Calculated properties

According to PBEsol, GaVO4 (gallium vanadate) (space group C2/m) (remark: doubtful) has an electron effective mass m* of 1.64 m_0.